Calculated properties

When an O interstitial defect (Oᵢ) in La-Pd-Al compound LaPd₂Al₁₀ [Fmmm] is calculated with DFT-r2SCAN, the single-atom oxygen binding energy in the host is 4.04 eV, the partial atomic volume of a single added O atom is 1.2 Å³ and the change in total cell magnetisation on addition of one oxygen atom is 0.00 μB.
When spinel CdIn₂O₄ [Fd3̄m] is calculated with DFT-HSE06, the calculated minimum vertical gap between the valence and conduction bands is 2.65 eV.
When a (105)-oriented surface of V-W compound V₄W₃ [I4/mmm] is calculated with DFT-r2SCAN, the surface energy is 3.2 J/m².
We ran DFT-r2SCAN on a (110)-oriented surface of Ba1 F6 Si1 [F4̄3m] and found that its surface energy is 0.3 J/m².
We ran DFT-r2SCAN on the Fe-Co compound FeCo₆ [R3̄] and found that its magnetic moment per atom is 1.9 μB per atom.
When Sn₃WO₆ (tin tungsten oxide) [C2/c] is calculated with DFT-r2SCAN, the mass density is 5.59 g/cm3, the signed distance to the hull of all other phases (positive above) is 138 meV/atom and the cohesion energy is 5.12 eV per atom.
We ran HSE06+D3 on F4 Si1 [I4̄3m] and found that its calculated minimum vertical gap between the valence and conduction bands is 10.91 eV and its mass density is 2.17 g/cm3. Experimentally, it has a density of 2.18 g/cm³.
We ran G₀W₀@r²SCAN (with r²SCAN's spin-orbit coupling added) on TlIn₃S₅ (thallium indium sulfide) [C2/m] and found that its calculated minimum direct band gap (G0W0+SOC) is 2.84 eV and its calculated energy difference between the lowest direct and fundamental quasiparticle gaps (G₀W₀ including spin–orbit coupling) is 0.07 eV.